Q: What does DFT-LDA give for ZrTiPbN2 in Cmcm (keeping the ZrTiPbO2 lattice)?
A: The calculated band gap is 0.00 eV.

Q: What does r2SCAN meta-GGA give for fluorite-type SrCl2 in Fm-3m (-2.4% biaxial strain in the (111) plane)?
A: The unit cell dimension a is 6.959 angstrom, the theoretical density is 3.131 g/cc, the avg. NN distance r_NN is 2.987 angstrom, the distance from chlorine to the closest atom in its first coordination shell is 2.987 angstrom, the maximum distance from Cl to its first-shell neighbors is 3.091 angstrom and the ε_⊥ (normal to the (111) plane) is 3.203 %.
Experimentally, unstrained SrCl2 (C1 (fluorite or antifluorite type), Fm-3m) has a = 6.98 Å. Experimentally, unstrained SrCl2 (fluorite, Fm-3m) has a density of 3.052 g/cm³ (300 K, X-ray).

Q: What does GGA-PBEsol give for MnMoN2 in P63/mmc (remark: not the ground state)?
A: The V/N is 9.1 Å³ per atom.

Q: What does r²SCAN-L give for RuPdNi2 in P4/mmm (remark: doubtful: a missing or small moment may come from starting with too little spin, or none)?
A: The V/N is 12.6 Å³ per atom.

Task: estimate the r2SCAN meta-GGA result for Fr2AgAsCl6 in Fm-3m.
Answer: ε(0) 15.3

Q: What does GGA-PBEsol give for Sr2Pt3Zn in R-3m?
A: The calculated band gap is 0.00 eV.

Task: estimate the GGA-PBEsol result for TiTa2Ge2Si4 in C222 (remark: without LO-TO splitting).
Answer: highest optical phonon frequency at Γ 388 1/cm

Q: What does HISS give for SrCoGa in P4/nmm?
A: The calculated band gap is 0.00 eV.

Q: What does WC give for AlCu in Cm?
A: The calculated band gap is 0.00 eV.
Measurements on AlCu (C2/m) find a band gap of 0 eV (metallic, no gap).

Task: estimate the MACE-MPA-0 (machine-learned potential) result for In3AlO6 in R3.
Answer: single-crystal elastic constant C44 71.92 GPa, VRH Poisson's ratio 0.301, longitudinal acoustic velocity (polycrystalline average) 6.383 km/s, transverse sound velocity v_t of the polycrystalline aggregate 3.403 km/s and elastic Debye temperature θ_D 495.8 K

Task: estimate the GGA-PBEsol result for ZrRh2Li in P4/mmm.
Answer: V/N 14.6 Å³ per atom

Task: estimate the r2SCAN meta-GGA result for NaAgLi2ZrO4 in Cm.
Answer: ω_max(Γ) of the simulation cell 624.9 1/cm

Q: What does r²SCAN+rVV10 give for KNa2Cu3P2 in R-3m?
A: The V/N is 19.1 Å³ per atom.

Task: estimate the r2SCAN meta-GGA result for Rh2ZnAl in P4/mmm.
Answer: V/N 13.2 Å³ per atom

Task: estimate the HSE06 hybrid DFT result for BaN3Cl in P21/m.
Answer: calculated band gap 5.41 eV

Q: What does GGA-PBEsol give for Mg3WAs3 in Cmcm?
A: The lowest zone-centre optic mode frequency (negative when imaginary) is -68.20 1/cm.

Q: What does HSE06 hybrid DFT give for Cu3Pt in Pm-3m?
A: The calculated band gap is 0.00 eV.
Measurements on it find a band gap of 0 eV (ordered L1_2, metallic, no gap).

Task: estimate the optB88-vdW result for La2CuSi in Fm-3m (remark: without LO-TO splitting).
Answer: highest optical phonon frequency at Γ 200 1/cm

Q: What does r2SCAN meta-GGA give for Sc3Co2Ga in P4/mmm (-2.4% uniaxial strain along [001])?
A: The unit cell dimension a is 3.221 angstrom, the lattice parameter c is 9.593 angstrom, the theoretical density is 5.381 g/cc, the avg. NN distance r_NN is 2.736 angstrom, the distance from gallium to the closest atom in its first coordination shell is 2.879 angstrom and the maximum distance from Ga to its first-shell neighbors is 3.221 angstrom.

Q: What does r2SCAN meta-GGA give for Sr2LaFe2RuO9 in P-3m1?
A: The ΔE_f is -2.37 eV atom⁻¹.

Task: estimate the r2SCAN meta-GGA result for α-Zn2V2O7 in C2/c (-1% uniaxial strain along [001]).
Answer: lowest zone-centre optic mode frequency (negative when imaginary) 72.08 1/cm, average ε_∞ 4.153 and directionally averaged long-wavelength refractive index 2.038

Task: estimate the rigid-ion Morse (force field) result for high-pressure clinoenstatite (magnesium metasilicate) in C2/c ((001) biaxial strain, ε = -2.25%) (remark: doubtful: the cell's symmetry or starting geometry may have kept it from a lower structure).
Answer: lowest zone-centre optic mode frequency (negative when imaginary) 143.5 1/cm

Q: What does GGA-PBEsol give for SiGe9 in I-4m2?
A: The calculated band gap is 0.22 eV.

Q: What does r2SCAN meta-GGA give for zinc-blende cadmium monosulfide?
A: The unit cell dimension a is 5.883 angstrom, the theoretical density is 4.712 g/cc, the avg. NN distance r_NN is 2.548 angstrom and the average nearest-neighbor distance around S (CN = 4) is 2.548 angstrom.
Experiment gives it a = 5.832 Å (cubic, 300 K) and a density of 4.82 g/cm³ (cubic).

Task: estimate the GGA-PBEsol result for Ti2Co3Al in P4/mmm.
Answer: theoretical density 6.732 g/cc, avg. NN distance r_NN 2.508 angstrom, unit cell dimension a 2.911 angstrom, lattice parameter c 8.720 angstrom and mean bond length between the Co site and its 8 nearest neighbours 2.520 angstrom

Task: estimate the AM05+SOC result for BaPdTe in P-6m2.
Answer: V/N 28.4 Å³ per atom

Q: What does MS1 give for CsNaHgSe2 in I-4m2?
A: The CBM effective mass is 0.18 m_0.

Task: estimate the rVV10 result for Pt3SO5 in R3.
Answer: directional harmonic mean hole mass ⟨1/m_h*⟩⁻¹ 1.780 m_0, modulus of rigidity (Hill average) 45.24 GPa, Young's modulus (Voigt–Reuss–Hill average) 112.9 GPa, ω_max(Γ) of the simulation cell 542.9 1/cm, mixing enthalpy with respect to P-3m1 PtO2 and P-3m1 PtS2 28.95 meV per atom and VRH Poisson's ratio 0.247

Q: What does PET-OMAD-S (machine-learned potential) give for Zr5C in R-3m?
A: The modulus of rigidity (Hill average) is 17.49 GPa, the Young's modulus (Voigt–Reuss–Hill average) is 49.28 GPa, the single-crystal elastic constant C11 is 155.4 GPa, the single-crystal elastic constant C12 is 75.01 GPa, the single-crystal elastic constant C13 is 56.77 GPa and the single-crystal elastic constant C33 is 131.8 GPa.

Q: What does PET-OMAD-S (machine-learned potential) give for HfPtCuIn in F-43m (remark: without LO-TO splitting)?
A: The highest optical phonon frequency at Γ is 155 1/cm.

Q: What does SevenNet-0 (machine-learned potential) give for MoW3N2 in Pmm2?
A: The ω_max(Γ) of the simulation cell is 577.5 1/cm and the mixing enthalpy with respect to Pmmn Mo2N and Pmmn W2N is 13.27 meV per atom.

Task: estimate the AM05 result for Cd3HgS4 in R3m.
Answer: lowest zone-centre optic mode frequency (negative when imaginary) 26.95 1/cm